DFT results

| Formula | Space group | System | Method | Result |
|---|---|---|---|---|
| Ba2CdTeO6 | #148 | neutral Cd antisite on the Ba site (Cd_Ba), pure-element reservoirs, 30-atom supercell | MACE-MPA-0+D3(BJ) (machine-learned potential) | defect formation enthalpy ΔHf 5.1 eV |
| V2CGe | R3m | - | PBEsol | D(E) averaged from about 0.4 eV below to about 0.4 eV above EF 0.666 states/eV per atom |